First-principles data

With r²SCAN+D3(BJ)-ATM, we obtain for a neutral S vacancy (next to 2 Sn) in SrSnS3 (Pnma) (40-atom cell) a calculated maximum bandgap in the neighbourhood of the Fermi energy of 1.054 eV and a calculated HOMO-LUMO gap of 1.054 eV.